| Compound | Space group | Method | Result |
|---|---|---|---|
| CaZrSe₂ | R3̄m, no. 166 | r2SCAN | density 5.32 g/cm³; energy above competing phases 222 meV/atom; cohesive energy 4.92 eV/atom; states at Fermi level 0.55 per eV per atom |
| Na2LiRhH6 | P-3m1 | r²SCAN+rVV10 | net moment 0.0 μB per atom |